| Crystal | Symmetry | System | Method | Remark | Cleavage energy [J/m²] |
|---|---|---|---|---|---|
| rhombohedral MoS₂ | - | two-dimensional structure, 1 layer | PET-OMAD-S+D3(BJ) (machine-learned potential) | - | 0.9 |
| 1T-HfS2 | P-3m1 | sheet, 3 layers | PBE+D3(BJ) | - | 0.4 |
| GeSb₄SnTe₈ | #8 | two-dimensional structure, 2 layers | PET-MAD-S 1.6+D3(BJ) (machine-learned potential) | - | 0.4 |
| In2GaS4 | P3m1 | sheet, 1 layer | LDA | - | 0.3 |
| Janus PtSSe | - | two-dimensional structure, 2 layers | rev-vdW-DF2 | - | 0.5 |
| BiSbSe₃ | #160 | two-dimensional structure, 1 layer | LDA (VWN) | doubtful: it includes the strain energy of another functional's geometry | 0.3 |
| BN | #187 | two-dimensional structure, 4 layers | rev-vdW-DF2 | - | 0.4 |
| MoTe4Br | P-1 | sheet, 1 layer | PET-OMat-S+D3(BJ) (machine-learned potential) | - | 0.4 |
| Ge₂S₅SbSc | #156 | two-dimensional structure, 1 layer | rVV10 | - | 0.4 |
| GeO₃Ti | #148 | two-dimensional structure, 2 layers | LDA | - | 0.2 |
| As₂S₃ | #2 | two-dimensional structure, 2 layers | PBE+D3(BJ) | - | 0.4 |
| S₃Sb₂ | #12 | two-dimensional structure, 3 layers | PET-OMAD-S+D3(BJ) (machine-learned potential) | - | 0.6 |